Computed values

Crystal & Symmetry & System & Method & Remark & Result \\
\hline
molybdenum hemicarbide & Pbcn & diffusion of interstitial Mn, axes a < c < b & PBEsol on r2SCAN geometries & not checked against measurements; a lower path may be missing & diffusion barrier along [001] 1.00 eV; migration energy for three-dimensional diffusion 1.00 eV; dissolution energy of Mn at the rate-limiting saddle point (reference: bulk manganese) 4.78 eV \\
ZrB2 & P6/mmm & Ti migration by the interstitial mechanism & r2SCAN meta-GGA & not checked against measurements; a lower path may be missing & migration barrier within the (001) plane 0.92 eV; migration energy for three-dimensional diffusion 1.09 eV \\
boron nitride & F$\bar{4}$3m & diffusion of interstitial Au, path: the lowest for long-range travel, charge -1 & HSE06 hybrid DFT & not checked against measurements & migration energy ΔE$_m$ 5.88 eV; migration volume ΔV$_m$ = ∂E$_m$/∂P 2.4 Å3; minimum ∂E$_m$/∂ε$_{biax}$ over orientations, (001) plane, tensile strain positive -208 meV/%; strain derivative of the migration barrier for biaxial strain in the (001) plane (tensile positive), maximum over orientations 41 meV/%; smallest signed change in migration barrier per unit tensile strain over all orientations, uniaxial stress along [110] -263 meV/%; maximum strain derivative of the migration barrier over orientations, uniaxial stress along [110] (tensile strain positive) 62 meV/% \\
diffusion of the Ni vacancy along the (101) twin boundary in MnP-type NiSi & - & - & DFT (PBEsol) & not checked against measurements & diffusion barrier along [010] 0.60 eV; diffusion barrier along [$\bar{1}$01] 1.04 eV; lowest-direction migration energy relative to bulk -1.42 eV; migration barrier in the easiest direction minus the bulk's, plus the segregation energy -1.41 eV \\
diffusion of the interstitial H in bulk fluorite NiSi2 & - & - & r2SCAN meta-GGA & not checked against measurements & activation barrier for migration 0.28 eV \\
titanium monosilicide & Pnma & Cd diffusing by the vacancy mechanism, on Si's site, paired with a vacancy of Si, axes b < c < a & PBEsol on r2SCAN geometries & not checked against measurements; an upper bound; activation energies built on it missed their lab check & diffusion barrier along [100] 3.10 eV; upper bound on the barrier to 3D long-range migration, E$_m$ 3.41 eV; peak energy of the highest impurity–vacancy exchange step, measured from the most strongly bound impurity–vacancy pair 2.58 eV \\
Ti$_2$CN & I4$_1$/amd & diffusion of interstitial Fe, an ordered alloy & optB86b-vdW on r2SCAN geometries & not checked against measurements & diffusion barrier along [100] 0.28 eV; migration energy for three-dimensional diffusion 0.94 eV; dissolution energy of Fe at the rate-limiting saddle point (reference: bulk iron) 6.14 eV \\
Pd2Si & P-62m & Os migration by the interstitial mechanism & optB86b-vdW on r2SCAN geometries & not checked against measurements; the whole cell distorts, so it may depend on the cell's size & migration barrier within the (001) plane 2.30 eV; migration energy for three-dimensional diffusion 3.14 eV; dissolution energy of Os at the rate-limiting saddle point (reference: bulk osmium) 4.15 eV; direct interstitial hopping barrier (no intermediate substitutional configuration) 2.87 eV \\
magnesium monoxide & Fm$\bar{3}$m & diffusion of interstitial Pt, path: the lowest for long-range travel, charge +2 & DFT (PBEsol) & not checked against measurements & migration energy ΔE$_m$ 0.77 eV; migration volume ΔV$_m$ = ∂E$_m$/∂P -1.0 Å3; minimum ∂E$_m$/∂ε$_{biax}$ over orientations, (001) plane, tensile strain positive -78 meV/%; strain derivative of the migration barrier for biaxial strain in the (001) plane (tensile positive), maximum over orientations 88 meV/%; smallest signed change in migration barrier per unit tensile strain over all orientations, uniaxial stress along [110] -43 meV/%; maximum strain derivative of the migration barrier over orientations, uniaxial stress along [110] (tensile strain positive) 108 meV/% \\
trinickel silicide & Pm$\bar{3}$m & Rh diffusing by the vacancy mechanism, on Ni's site, paired with a vacancy of Ni & RPBE on r2SCAN geometries & not checked against measurements; an upper bound; activation energies built on it missed their lab check & migration energy for three-dimensional diffusion 1.02 eV; peak energy of the highest impurity–vacancy exchange step, measured from the most strongly bound impurity–vacancy pair 0.92 eV \\
RuTi & Pm$\bar{3}$m & Ge diffusing by the vacancy mechanism, on Ru's site, paired with a vacancy of Ru & optB86b-vdW on r2SCAN geometries & not checked against measurements; an upper bound; activation energies built on it missed their lab check & migration energy for three-dimensional diffusion 4.08 eV; peak energy of the highest impurity–vacancy exchange step, measured from the most strongly bound impurity–vacancy pair 2.97 eV \\
tantalum diboride & P6/mmm & Zr diffusing by the vacancy mechanism, on Ta's site, paired with a vacancy of Ta & optB86b-vdW on r2SCAN geometries & not checked against measurements; activation energies built on it missed their lab check & migration barrier within the (001) plane 6.24 eV; upper bound on the barrier to 3D long-range migration, E$_m$ 9.18 eV; peak energy of the highest impurity–vacancy exchange step, measured from the most strongly bound impurity–vacancy pair 6.24 eV \\
niobium(III) nitride & P$\bar{6}$m2 & diffusion of interstitial Pd & r2SCAN meta-GGA & not checked against measurements & migration barrier within the (001) plane 2.12 eV; upper bound on the barrier to 3D long-range migration, E$_m$ 2.62 eV; dissolution energy of Pd at the rate-limiting saddle point (reference: bulk palladium) 13.29 eV \\
tantalum heminitride & P$\bar{3}$1m & Bi diffusing by the vacancy mechanism, on Ta's site, paired with a vacancy of Ta & optB86b-vdW on r2SCAN geometries & not checked against measurements; activation energies built on it missed their lab check & migration barrier within the (001) plane 4.35 eV; upper bound on the barrier to 3D long-range migration, E$_m$ 4.99 eV; peak energy of the highest impurity–vacancy exchange step, measured from the most strongly bound impurity–vacancy pair 4.20 eV \\
Ti3SiC2 & P63/mmc & Pt migration by the interstitial mechanism & optB86b-vdW on r2SCAN geometries & not checked against measurements & migration barrier within the (001) plane 0.20 eV; dissolution energy of Pt at the rate-limiting saddle point (reference: bulk platinum) 0.41 eV \\
cobalt disilicide & Fm$\bar{3}$m & diffusion of interstitial In & r2SCAN meta-GGA & not checked against measurements & migration energy for three-dimensional diffusion 2.55 eV; dissolution energy of In at the rate-limiting saddle point (reference: bulk indium) 5.93 eV; E$_{int}$ − E$_{min}$, with E$_{int}$ for the true interstitial and E$_{min}$ for the lowest-energy form, on a host site 1.44 eV; direct interstitial hopping barrier (no intermediate substitutional configuration) 3.14 eV \\
ruthenium monoaluminide & Pm$\bar{3}$m & Ti diffusing by the vacancy mechanism, starting from Ti on Ru's site and a vacancy of Ru, whose lowest pair has Ti moved to Al's site & RPBE on r2SCAN geometries & not checked against measurements; an upper bound; activation energies built on it missed their lab check & migration energy for three-dimensional diffusion 2.36 eV; peak energy of the highest impurity–vacancy exchange step, measured from the most strongly bound impurity–vacancy pair 1.69 eV \\
titanium diboride & P6/mmm & diffusion of interstitial Be & PBEsol on r2SCAN geometries & not checked against measurements & migration barrier within the (001) plane 0.40 eV; migration energy for three-dimensional diffusion 1.23 eV; E$_{int}$ − E$_{min}$, with E$_{int}$ for the true interstitial and E$_{min}$ for the lowest-energy form, on a host site 0.15 eV; direct interstitial hopping barrier (no intermediate substitutional configuration) 0.25 eV \\
Ti$_2$AlC & P6$_3$/mmc & diffusion of interstitial Sn & RPBE on r2SCAN geometries & not checked against measurements & migration barrier within the (001) plane 1.10 eV; upper bound on the barrier to 3D long-range migration, E$_m$ 9.17 eV; dissolution energy of Sn at the rate-limiting saddle point (reference: bulk tin) 1.52 eV \\
titanium disilicide & Cmcm & diffusion of interstitial Mg, axes a < c < b & optB86b-vdW on r2SCAN geometries & not checked against measurements & diffusion barrier along [100] 1.21 eV; migration barrier within the (010) plane 1.27 eV; migration energy for three-dimensional diffusion 1.77 eV; dissolution energy of Mg at the rate-limiting saddle point (reference: bulk magnesium) 5.98 eV \\
TiAlN$_2$ & I4$_1$/amd & vacancy-assisted diffusion of substitutional Rh on N sites, an ordered alloy & optB86b-vdW on r2SCAN geometries & not checked against measurements; activation energies built on it missed their lab check & migration energy for three-dimensional diffusion 3.60 eV; peak energy of the highest impurity–vacancy exchange step, measured from the most strongly bound impurity–vacancy pair 0.96 eV \\
ZrSi2 & Cmcm & Nb migration by the interstitial mechanism, axes c < a < b & PBEsol on r2SCAN geometries & not checked against measurements & diffusion barrier along [100] 1.71 eV; migration barrier within the (010) plane 1.82 eV; upper bound on the barrier to 3D long-range migration, E$_m$ 4.35 eV; dissolution energy of Nb at the rate-limiting saddle point (reference: bulk niobium) 4.45 eV \\
gold & Fm$\bar{3}$m & La diffusing by the vacancy mechanism, on Au's site, paired with a vacancy of Au & PBEsol on r2SCAN geometries & not checked against measurements & migration energy for three-dimensional diffusion 0.49 eV; peak energy of the highest impurity–vacancy exchange step, measured from the most strongly bound impurity–vacancy pair 0.18 eV; E$_b$(solute–vacancy), with E$_b$ > 0 for attraction 0.39 eV \\
vanadium(III) nitride & P$\bar{6}$m2 & diffusion of interstitial Sn & optB86b-vdW on r2SCAN geometries & not checked against measurements & migration barrier within the (001) plane 2.03 eV; dissolution energy of Sn at the rate-limiting saddle point (reference: bulk tin) 17.54 eV \\
hafnium(IV) carbide & Fm$\bar{3}$m & Au diffusing by the vacancy mechanism, on Hf's site, paired with a vacancy of Hf & r2SCAN meta-GGA & not checked against measurements; an upper bound; a lower path may be missing; activation energies built on it missed their lab check & migration energy for three-dimensional diffusion 4.64 eV; peak energy of the highest impurity–vacancy exchange step, measured from the most strongly bound impurity–vacancy pair 4.60 eV \\
tungsten monocarbide & P$\bar{6}$m2 & Sb diffusing by the vacancy mechanism, on W's site, paired with a vacancy of W & optB86b-vdW on r2SCAN geometries & not checked against measurements; activation energies built on it missed their lab check & migration barrier within the (001) plane 4.12 eV; upper bound on the barrier to 3D long-range migration, E$_m$ 4.16 eV; peak energy of the highest impurity–vacancy exchange step, measured from the most strongly bound impurity–vacancy pair 1.03 eV \\
α-beryllium monoxide & - & vacancy-assisted diffusion of substitutional Ca on Be sites, path: the lowest for long-range travel within one plane, charge -2 & DFT (PBEsol) & not checked against measurements & migration energy ΔE$_m$ 2.04 eV \\
osmium & P6$_3$/mmc & Ta diffusing by the vacancy mechanism, on Os's site, paired with a vacancy of Os & RPBE on r2SCAN geometries & not checked against measurements & migration barrier within the (001) plane 2.99 eV; upper bound on the barrier to 3D long-range migration, E$_m$ 3.12 eV; peak energy of the highest impurity–vacancy exchange step, measured from the most strongly bound impurity–vacancy pair 2.09 eV; E$_b$(solute–vacancy), with E$_b$ > 0 for attraction 0.15 eV \\
moly disilicide & I4/mmm & Os diffusing by the vacancy mechanism, on Mo's site, paired with a vacancy of Mo & PBEsol on r2SCAN geometries & not checked against measurements; an upper bound; activation energies built on it missed their lab check & migration barrier within the (001) plane 6.29 eV; upper bound on the barrier to 3D long-range migration, E$_m$ 8.51 eV; peak energy of the highest impurity–vacancy exchange step, measured from the most strongly bound impurity–vacancy pair 5.63 eV \\
ditantalum carbide & P$\bar{3}$m1 & K diffusing by the vacancy mechanism, on Ta's site, paired with a vacancy of Ta & r2SCAN meta-GGA & not checked against measurements; activation energies built on it missed their lab check & migration barrier within the (001) plane 5.11 eV; upper bound on the barrier to 3D long-range migration, E$_m$ 7.83 eV; peak energy of the highest impurity–vacancy exchange step, measured from the most strongly bound impurity–vacancy pair 2.96 eV \\
diffusion of the pair of substitutional F and a vacancy on N sites along the Σ3 (111)[1-10] symmetric tilt grain boundary in rock-salt TiN & - & - & RPBE & not checked against measurements & diffusion barrier along [1$\bar{1}$0] 2.64 eV; diffusion barrier along [11$\bar{2}$] 2.64 eV; lowest-direction migration energy relative to bulk 0.02 eV; migration barrier in the easiest direction minus the bulk's, plus the segregation energy -0.26 eV \\
hafnon (hafnium(IV) silicate) & - & diffusion of interstitial Ni, path: the lowest for long-range travel along one line, charge +2 & DFT (PBEsol) & not checked against measurements & migration energy ΔE$_m$ 0.69 eV; migration volume ΔV$_m$ = ∂E$_m$/∂P 2.0 Å3 \\